Computed values

Formula	Case	Functional	Remark	Isotropic part of the ¹¹⁵In hyperfine tensor [MHz]	Smallest-magnitude eigenvalue of the In-115 hyperfine matrix [MHz]	¹¹⁵In hyperfine interaction along the principal axis of second-strongest coupling [MHz]	Principal ¹¹⁵In hyperfine coupling constant of greatest magnitude [MHz]
In-Ga-Zn oxide (amorphous, 1:4:1 metal atomic ratio)	In atom (neighbours O at 2.14, 2.14, 2.20, 2.22 and 2.31 Å; nearest metal Zn at 3.06 Å; 2.12 Å from the defect) at an O vacancy with one H 4.3 Å away (charge 0; as H on metal; the missing O was bonded to 3 Ga; the metals nearest to the vacant site are Ga at 1.7 Å, Zn at 2.0 Å, In at 2.1 Å, Ga at 3.1 Å and Zn at 3.4 Å)	LAK on r²SCAN geometries	not checked against measurements; a learned potential made the glass; the isotropic part lacks core polarization; this form is never the stable one in HSE06	792	751	752	873